Simulation summary

According to EAM (force field), the (110) facet of C11b CuZr₂ (thickness t = 9.0 Å) has a surface energy γ of 1.26 J/m^2. According to PET-OMAD-S (machine-learned potential), the (101̄0) facet of Zn₂PtY₃ in P3̄m1, No. 164 (thickness t = 8.5 Å) has a surface energy γ of 1.12 J/m^2. According to DFT-r2SCAN, the (101̄0) facet of AlAg₂Ba in P6₃/mmc, No. 194 (thickness t = 11.9 Å) has a surface energy γ of 0.90 J/m^2. At the PET-OMAD-S (machine-learned potential) level, the (100) facet of Pd₂SrP₄ in I4/mmm, No. 139 (thickness t = 3.4 Å) shows a surface energy γ of 0.86 J/m^2. At the DFT-HSE06 level, the (101̄0) facet of In₂ZnLa₃ in P3̄m1, No. 164 (thickness t = 9.4 Å) (remark: doubtful: it includes the strain energy of another functional's geometry) shows a surface energy γ of 0.87 J/m^2. At the DFT-PBEsol level, the (101̄0) facet of Mo₃V₂Nb₄ in P3̄m1, No. 164 (thickness t = 15.5 Å) shows a surface energy γ of 2.96 J/m^2. According to rMS-RPBEl, the (110) facet of MgCa₅ in P4/mmm, No. 123 (thickness t = 8.4 Å) (remark: doubtful: it includes the strain energy of another functional's geometry) has a surface energy γ of 0.47 J/m^2. According to WC, the (100) facet of Cd₄MgS₃Te₂ in I4̄m2, No. 119 (thickness t = 8.6 Å) (remark: doubtful: it includes the strain energy of another functional's geometry) has a surface energy γ of 0.33 J/m^2. At the r2SCAN+rVV10 level, the (110) facet of Co₂MnTa in Fm3̄m, No. 225 (thickness t = 6.2 Å) shows a surface energy γ of 3.12 J/m^2. At the PET-OMat-S (machine-learned potential) level, the (100) facet of Ruddlesden–Popper TiPrNaO₄ (thickness t = 9.3 Å) shows a surface energy γ of 0.83 J/m^2. According to r2SCAN+SOC, the (110) surface of Zr2NbRh in P4/mmm (9.3 Å film) has a surface energy γ of 1.86 J/m^2. According to DFT (LDA), the (100) surface of LaSnSe in I4/mmm (8.4 Å film) (remark: doubtful: it includes the strain energy of another functional's geometry) has a surface energy γ of 0.94 J/m^2.